When an O atom (bonded to 1 In and 3 Zn; 2.96 Å from the defect) at an O vacancy with one H 3.9 Å away (charge -1; as H on metal; the missing O was bonded to 1 In and 3 Zn; the metals nearest to the vacant site are Zn at 1.5 Å, Zn at 1.7 Å, Zn at 1.8 Å, Zn at 2.6 Å and Zn at 2.9 Å) in amorphous In-Zn oxide (In:Zn = 1:3) is calculated with LAK on r²SCAN geometries (remark: such values missed their lab check; a learned potential made the glass; metals trap two of the electrons, and in HSE06 such forms are almost never as stable as charge +1; the sign means little, as η is near 1), the ¹⁷O NMR quadrupolar coupling parameter C_Q is -1.38 MHz.
We ran HSE06 on r²SCAN geometries on an O atom (bonded to 3 Ga; 2.71 Å from the defect) at interstitial H (charge +1; as a hydroxyl; nearest metals Ga at 2.4 Å, Ga at 2.5 Å, In at 2.6 Å, Ga at 2.9 Å and In at 3.3 Å) in amorphous indium-gallium oxide (1:2 In:Ga) (remark: such values missed their lab check; a learned potential made the glass; includes a lasting rearrangement of the glass) and found that its ¹⁷O NMR quadrupolar coupling parameter C_Q is 5.21 MHz.
We ran HSE06 on r²SCAN geometries on an O atom (bonded to 3 In and 1 Zn; 3.26 Å from the defect) at an O vacancy holding one H (charge +1; as H on metal; the missing O was bonded to 1 In and 3 Zn; nearest metals In at 2.0 Å, Zn at 2.1 Å, Zn at 2.3 Å, Zn at 3.1 Å and Zn at 3.2 Å) in amorphous In-Zn oxide (In:Zn = 1:5) (remark: such values missed their lab check; a learned potential made the glass) and found that its ¹⁷O NMR quadrupolar coupling parameter C_Q is 1.98 MHz.
We ran r2SCAN on an O atom (bonded to 2 In and 2 Zn; 3.13 Å from the defect) at an O vacancy (charge +2; the missing O was bonded to 1 Ga and 3 Zn; nearest metals Zn at 2.2 Å, Zn at 2.3 Å, Zn at 2.3 Å, Ga at 2.7 Å and Zn at 3.2 Å) in a-InGaZnO (In:Ga:Zn = 1:1:2) (remark: such values missed their lab check; a learned potential made the glass) and found that its ¹⁷O NMR quadrupolar coupling parameter C_Q is 2.13 MHz and its asymmetry η$_{Q}$ of the quadrupole coupling tensor is 0.81.
We ran LAK on r²SCAN geometries on an O atom (bonded to 1 In and 3 Zn at 1.93 to 2.23 Å) in amorphous indium-zinc oxide (1:2 In:Zn) (defect-free, quenched sample 4) (remark: such values missed their lab check; a learned potential made the glass) and found that its ¹⁷O NMR quadrupolar coupling parameter C_Q is 2.53 MHz.
We ran LAK on r²SCAN geometries on an O atom (bonded to 3 In; 3.89 Å from the defect) at interstitial H (charge -1; as H on metal; nearest metals In at 1.8 Å, In at 1.9 Å, In at 2.9 Å, In at 3.2 Å and In at 3.3 Å) in amorphous indium-gallium oxide (3:1 In:Ga) (remark: such values missed their lab check; a learned potential made the glass; usually not the lowest form at this charge) and found that its ¹⁷O NMR quadrupolar coupling parameter C_Q is 4.36 MHz.
When an O atom (bonded to 4 Zn; 3.04 Å from the defect) at interstitial H (charge -1; as a hydroxyl; nearest metals Zn at 2.4 Å, Zn at 2.4 Å, Zn at 2.5 Å, Ga at 2.6 Å and Zn at 2.8 Å) in amorphous gallium-zinc oxide (1:5 Ga:Zn) is calculated with HSE06 on r²SCAN geometries (remark: such values missed their lab check; a learned potential made the glass; metals trap two of the electrons, and in HSE06 such forms are almost never as stable as charge +1), the ¹⁷O NMR quadrupolar coupling parameter C_Q is 0.93 MHz.
When an O atom (bonded to 2 Ga and 1 Zn; 3.31 Å from the defect) at an O vacancy holding one H (charge +1; as H on metal; the missing O was bonded to 2 Ga and 1 Zn; nearest metals Ga at 1.6 Å, Zn at 2.3 Å, Ga at 2.8 Å, Ga at 2.8 Å and Ga at 3.2 Å) in amorphous Ga-Zn oxide (Ga:Zn = 5:1) is calculated with HSE06 on r²SCAN geometries (remark: such values missed their lab check; a learned potential made the glass), the ¹⁷O NMR quadrupolar coupling parameter C_Q is 6.06 MHz.
When an O atom (bonded to 2 Ga and 1 Zn at 1.82 to 1.92 Å) in amorphous Ga-Zn oxide (Ga:Zn = 2:1) (defect-free, quenched sample 4) is calculated with r²SCAN with semicore states (remark: such values missed their lab check; a learned potential made the glass), the ¹⁷O NMR quadrupolar coupling parameter C_Q is 4.47 MHz.
When an O atom (bonded to 1 In, 1 Ga and 2 Zn; 3.54 Å from the defect) at interstitial H (charge -1; as a hydroxyl; nearest metals Ga at 2.5 Å, Zn at 2.5 Å, In at 3.0 Å, In at 3.0 Å and Ga at 3.0 Å) in a-InGaZnO (In:Ga:Zn = 1:3:6) is calculated with r2SCAN (remark: such values missed their lab check; a learned potential made the glass; it may ionize in a larger cell; metals trap two of the electrons, and in HSE06 such forms are almost never as stable as charge +1; the sign means little, as η is near 1), the ¹⁷O NMR quadrupolar coupling parameter C_Q is 4.53 MHz and the asymmetry η$_{Q}$ of the quadrupole coupling tensor is 0.93.
When an O atom (bonded to 2 Ga and 2 Zn; 3.33 Å from the defect) at interstitial H (charge +1; as a hydroxyl; nearest metals Ga at 2.4 Å, Zn at 2.7 Å, Ga at 2.8 Å, Zn at 2.8 Å and Ga at 3.4 Å) in amorphous gallium-zinc oxide (1:1 Ga:Zn) is calculated with LAK on r²SCAN geometries (remark: such values missed their lab check; a learned potential made the glass), the ¹⁷O NMR quadrupolar coupling parameter C_Q is 1.91 MHz.
When an O atom (of a hydroxyl; neighbours In at 2.12 Å (which has 6 O), In at 2.12 Å (6 O); H at 0.966 Å; 0.97 Å from the defect) at interstitial H (charge +1; as a hydroxyl; nearest metals In at 2.5 Å, In at 2.5 Å, Ga at 2.5 Å, Ga at 2.5 Å and In at 2.9 Å) in a-InGaZnO (In:Ga:Zn = 2:1:1) is calculated with r2SCAN (remark: such values missed their lab check; a learned potential made the glass), the ¹⁷O NMR quadrupolar coupling parameter C_Q is -6.38 MHz and the asymmetry η$_{Q}$ of the quadrupole coupling tensor is 0.13.
When an O atom (bonded to 3 Ga; 3.93 Å from the defect) at an O vacancy (charge +2; the missing O was bonded to 3 Ga; nearest metals Ga at 2.2 Å, Ga at 2.5 Å, Ga at 2.5 Å, Ga at 3.0 Å and Ga at 3.6 Å) in amorphous Ga$_{2}$O$_{3}$ is calculated with HSE06 on r²SCAN geometries (remark: such values missed their lab check; a learned potential made the glass), the ¹⁷O NMR quadrupolar coupling parameter C_Q is 5.71 MHz.
When an O atom (bonded to 1 In and 3 Zn; 3.51 Å from the defect) at an O vacancy holding one H (charge +1; as H on metal; the missing O was bonded to 1 In, 1 Ga and 1 Zn; nearest metals Ga at 1.8 Å, Zn at 2.3 Å, In at 2.6 Å, Ga at 3.2 Å and Zn at 3.3 Å) in a-InGaZnO (In:Ga:Zn = 1:2:1) is calculated with HSE06 on r²SCAN geometries (remark: such values missed their lab check; a learned potential made the glass), the ¹⁷O NMR quadrupolar coupling parameter C_Q is 3.41 MHz.
We ran LAK on r²SCAN geometries on an O atom (bonded to 1 Ga and 3 Zn; 3.95 Å from the defect) at interstitial H (charge -1; as a hydroxyl; nearest metals Ga at 2.4 Å, Zn at 2.4 Å, Zn at 2.5 Å, Zn at 2.6 Å and Zn at 2.7 Å) in amorphous gallium-zinc oxide (1:2 Ga:Zn) (remark: such values missed their lab check; a learned potential made the glass; metals trap two of the electrons, and in HSE06 such forms are almost never as stable as charge +1) and found that its ¹⁷O NMR quadrupolar coupling parameter C_Q is 2.09 MHz.
When an O atom (bonded to 2 In, 1 Ga and 1 Zn; 3.29 Å from the defect) at an O vacancy holding one H (charge +1; as H on metal; the missing O was bonded to 3 In and 1 Ga; nearest metals Ga at 1.8 Å, In at 2.2 Å, In at 2.5 Å, In at 2.8 Å and In at 3.6 Å) in a-InGaZnO (In:Ga:Zn = 10:1:1) is calculated with r2SCAN (remark: such values missed their lab check; a learned potential made the glass; the structure isn't a minimum in HSE06), the ¹⁷O NMR quadrupolar coupling parameter C_Q is 1.91 MHz and the asymmetry η$_{Q}$ of the quadrupole coupling tensor is 0.78.